DFT results

compound	symmetry	theory	ΔE$_{mix}$ vs. Cm CuHg$_2$GaTe$_3$S and Cm CuHg$_2$GaSe$_3$S [meV/atom]
triclinic CuHg$_2$GaTe$_2$SeS	P1, triclinic	r2SCAN+SOC	1.771